DFT results

We ran HSE on a C atom (bonded to 1 H at 1.09 Å and 3 C at 1.63 to 1.65 Å; bonded to the added H; 0.9 Å into the 4H-SiC from the interface at the Si face (0001) of 4H-SiC) at a regular C-C bond with added 2 H (charge +2; 0.1 Å into the 4H-SiC from the interface at the Si face (0001) of 4H-SiC) in a stack of SiO2/4H-SiC (polar faces, model 4) (remark: one small model of the interface; a bond of the stack has broken; the named bond stays whole, and another breaks) and found that its intrinsic-atomic-orbital (IAO) charge of C (ground state) is -0.09 e.